Calculated properties

According to hybrid DFT (HSE06), intermetallic Ag₄In₅ (C2/m) (remark: doubtful: it includes the strain energy of another functional's geometry) has a formation enthalpy of 0.01 eV per atom.
At the optB86b-vdW level, a 2D sheet of SnPtS₂Se₂ (Cm) (1 layer) shows a theoretical smallest valence-to-conduction band gap at the same k-point of 1.395 eV.
At the r2SCAN+rVV10 level, Co_V in kagome-staircase Ni₃V₂O₈ (1 in 4) shows a M_tot per cell of 16 Bohr magnetons and a maximum local spin moment of 2.861 Bohr magnetons.
At the DFT (PBEsol) level, Cr_Ta in Ta₂O₅ (tantalum oxide) (Pmmn) (12.5% Cr) shows a theoretical width of the largest electronic gap close to E_F of 0.629 eV and a theoretical highest occupied to lowest unoccupied eigenvalue gap of 0.629 eV. Experimentally, undoped Ta2O5 (phase not stated) has a band gap of 4.2 eV (300 K).
At the DFT (r2SCAN) level, the (0001) surface of MnPt2Al4 (R-3m) (13.5 Å film) (remark: doubtful) shows a work function Φ of 4.25 eV.
At the hybrid DFT (HSE06) level, neutral K_Cs (next to 3 Bi and 6 Cs) in intermetallic Cs₅KBi₂ (P6̄m2) (32-atom cell, from the pure elements) (remark: doubtful: it includes the strain energy of another functional's geometry) shows an E_f of -0.17 eV.
At the hybrid DFT (HSE06) level, the (112̄0) surface of intermetallic PdAg₅Sn₂ (P3m1) (4.6 Å film) (remark: doubtful: it includes the strain energy of another functional's geometry) shows an E_surf of 0.65 J/m2.
According to DFT (r2SCAN), neutral Va_As (site 2 of 5) in Ga₈P₃As₅ (Cm) (32-atom cell) has an average outward displacement of the defect's nearest neighbors of -0.156 Å and a greatest distance moved by any host atom of 0.469 Å.